r2SCAN run on SrRh2Bi2 (P21/m), (010) surface, 9.5 Å film finished: density of states within about 0.2 eV of the Fermi energy = 0.666 states/eV per atom
HSE06 run on Ti3Rh2Pt2 (C2/m) finished: density of states within about 0.2 eV of the Fermi energy = 0.483 states/eV per atom
r2SCAN run on Sc2CrC2 (C2/m) finished: density of states within about 0.2 eV of the Fermi energy = 0.612 states/eV per atom
BLYP run on Y2CoZn (P4/mmm), (110)-oriented surface, 7.2 Å thick film (remark: doubtful) finished: density of states within about 0.2 eV of the Fermi energy = 0.963 states/eV per atom
HSE06 run on Nb4W3 (Cm), (010)-oriented surface, 4.8 Å thick film finished: density of states within about 0.2 eV of the Fermi energy = 0.606 states/eV per atom
rVV10 run on Hf2Zr2VSe10 (C2/m), freestanding sheet, 1L nanosheet finished: density of states within about 0.2 eV of the Fermi energy = 0.353 states/eV per atom, spin polarisation of the electronic states near the Fermi level = 80.79 %, largest single-site spin moment (m_max) = 1.252 μB
mBEEF run on TiPt2Al, (110) slab, thickness: approx. 8 Å finished: density of states within about 0.2 eV of the Fermi energy = 0.764 states/eV per atom
HSE12s run on Ta2W2C3Si (C2/m), (010)-oriented surface, 4.6 Å thick film finished: density of states within about 0.2 eV of the Fermi energy = 0.306 states/eV per atom
PBEsol run on Hf2AsP (R-3m), (10-10) surface, 5.3 Å film finished: density of states within about 0.2 eV of the Fermi energy = 0.733 states/eV per atom
LDA run on Ti3MoCo2 (P4/mmm) finished: density of states within about 0.2 eV of the Fermi energy = 0.898 states/eV per atom
LDA run on InAu3Sn3 (R-3), (10-11)-oriented surface, 13.1 Å thick film finished: density of states within about 0.2 eV of the Fermi energy = 0.439 states/eV per atom
r2SCAN run on Ca3InGa, (001) slab, film thickness ca. 8 Å, Miller indices {110} in the underlying tetragonal lattice, Ba substitution at the outermost Ca positions finished: density of states within about 0.2 eV of the Fermi energy = 0.732 states/eV per atom
HSE06 run on HfGeTe, (100) slab, roughly 10 Å in thickness, outermost Ge sites occupied by Sn (remark: doubtful) finished: density of states within about 0.2 eV of the Fermi energy = 0.183 states/eV per atom
HISS run on CuBiO3 (Pnma), (100)-oriented surface, 9.9 Å thick film finished: density of states within about 0.2 eV of the Fermi energy = 0.232 states/eV per atom
rev-vdW-DF2 run on Sc2InS (R3m), (11-20) surface, 5.3 Å film finished: density of states within about 0.2 eV of the Fermi energy = 0.879 states/eV per atom
r2SCAN run on TaPt2Ni (Pmmn), (100)-oriented surface, 4.4 Å thick film finished: density of states within about 0.2 eV of the Fermi energy = 0.901 states/eV per atom
r2SCAN+SOC run on Y4PdZn2Al (R-3m), (10-10)-oriented surface, 4.3 Å thick film finished: density of states within about 0.2 eV of the Fermi energy = 1.117 states/eV per atom
r2SCAN run on RhCo4Pt3 (C2/m), (010)-oriented surface, 6.6 Å thick film finished: density of states within about 0.2 eV of the Fermi energy = 0.835 states/eV per atom, spin polarisation of the electronic states near the Fermi level = -49.04 %, largest single-site spin moment (m_max) = 2.264 μB
r2SCAN run on Ca5Au2 (C2/c), (001)-oriented surface, 7.6 Å thick film finished: density of states within about 0.2 eV of the Fermi energy = 0.702 states/eV per atom
HISS run on Ti3FeRh2 (P4/mmm), (101)-oriented surface, 8.4 Å thick film finished: density of states within about 0.2 eV of the Fermi energy = 0.378 states/eV per atom
LDA run on CaBSi (P-6m2), (11-20)-oriented surface, 8.8 Å thick film (remark: doubtful) finished: density of states within about 0.2 eV of the Fermi energy = 0.382 states/eV per atom
r2SCAN run on Ru2NiCuAl4 (I4mm), (100)-oriented surface, 10.0 Å thick film finished: density of states within about 0.2 eV of the Fermi energy = 0.509 states/eV per atom
LDA run on Zr2O (P42/mnm), (001) surface, 6.5 Å film finished: density of states within about 0.2 eV of the Fermi energy = 0.956 states/eV per atom
r2SCAN run on ordered W0.75Mo0.25C, (100) slab, thickness ≈ 7 Å, indexed as {11-20} in the underlying hexagonal cell, Nb substituted for the outermost Mo (remark: doubtful) finished: density of states within about 0.2 eV of the Fermi energy = 0.422 states/eV per atom